Calculated properties

monoclinic ordered ZnS0.25Se0.5Te0.25 (Cm), Cl_{S}, 1-in-4 replacement
functional: GGA-PBEsol
computed maximum gap around the Fermi energy: 0.981 eV
computed energy gap between occupied and unoccupied states: 0.000 eV

tetragonal ZrO2 (P42/nmc), Pb_{Zr}, 1-in-8 replacement
functional: DSH
computed maximum gap around the Fermi energy: 5.113 eV
computed energy gap between occupied and unoccupied states: 5.113 eV
experimental value: undoped ZrO2 (tetragonal, P42/nmc): band gap 5.8 eV

monoclinic ordered PbS0.2Se0.6Te0.2 (Cm), neutral V_{Pb} (next to 2 S, 3 Se and 1 Te), 30-atom supercell
functional: HSE
computed maximum gap around the Fermi energy: 1.153 eV
computed energy gap between occupied and unoccupied states: 0.000 eV

orthorhombic MgCd6Te7 (Imm2)
functional: SG4
computed maximum gap around the Fermi energy: 0.831 eV
computed energy gap between occupied and unoccupied states: 0.831 eV